First-principles data

We ran PBEsol on a neutral Se-on-Na antisite (site 1 of 4) in Na4MgSi2Se6 (space group C2) (26-atom cell, from the pure elements) and found that its formation enthalpy is 3.4 eV.
We ran HSE03 on the (001) surface of Au6Ag2Zn3 (space group C2/m) (10.3 Å film) (remark: doubtful: it includes the strain energy of another functional's geometry) and found that its γ_surf is 1.2 J/m².
We ran r2SCAN+D3(BJ) on Zn substituting for Nb (site 1 of 3) in 4H-NbSe2 (space group P-6m2) (6.25% Zn) and found that its lattice parameter a is 3.467 Å, its c-axis length is 25.25 Å, its ⟨dNN⟩ (dopant site, 6-fold coordination) is 2.647 Å and its change in average atomic volume is 0.205 %.
When a Te substitutional on Se (Te_Se) (site 2 of 2) in rhombohedral Y8GaP3Se4 (space group R-3m) (1 out of 8) is calculated with HSE06, the substitution energy is 1.0 eV.
We ran BLYP on the (001) tetragonal intermetallic V3Cu2 surface (space group I4/mmm) (20.6 Å thick) (remark: doubtful: it includes the strain energy of another functional's geometry) and found that its γ_surf is 1.6 J/m².
When the (001) surface of TlFeBr3 (space group Pnma) (22.6 Å film) is calculated with LDA, the average DOS within approximately ±0.2 eV of the Fermi level is 1.394 states/eV per atom, the near-EF spin polarization is -100 % and the maximum atom-resolved spin moment is 3.329 Bohr magnetons.
We ran HISS on the (110) surface of Cs2MnBr6 (space group Fm-3m) (11.2 Å film) and found that its maximum atom-resolved spin moment is 3.780 Bohr magnetons.
We ran PBEsol on the (001) surface of AuAgSn2 (space group P21/m) (7.0 Å film) and found that its average DOS within approximately ±0.2 eV of the Fermi level is 0.387 states/eV per atom.